Calculated properties

Compound & Symmetry & Theory & Result \\
\hline
ThCBr & P21/c & r²SCAN+rVV10 & magnetization M 0.00 μ_B/atom \\
EuBe3Al2O7 & P1 & r²SCAN & theoretical density 4.81 g/cm^3; energy relative to competing phases 103 meV atom⁻¹; atomization energy per atom 6.17 eV/atom \\
ordered Ba0.2Sr0.8O & I4/m & DD-r²SCANH with spin-orbit coupling & calculated VBM–CBM gap 5.20 eV \\
monoclinic Li2ZrO3 & C2/c & r²SCAN & G 58.9 GPa; elastic modulus (E) 150 GPa \\
Cu3Mo4Te8Br3 & R3 & r²SCAN & G 16 GPa; elastic modulus (E) 44 GPa \\
Ti5Sn2S12 & P2/m & r²SCAN+rVV10 & theoretical density 3.53 g/cm^3; energy relative to competing phases 37 meV atom⁻¹; atomization energy per atom 4.87 eV/atom \\
Ti3Ni4Be5 & C2/m & r²SCAN & site magnetic moment (max.) 0.56 μ_B; saturation magnetisation μ_0M_s 0.14 T; absolute spin polarisation at the Fermi level 23 %; energy gain of the FM state over the most stable alternative spin configuration 5 meV per magnetic atom \\
MoSi2N4 & P63/mmc & r²SCAN & magnetization M 0.00 μ_B/atom \\